CeRh2As2 in P4/nmm, no. 129 | r²SCAN | magnetisation: 0.047 T | spin polarisation at Fermi level: 8 %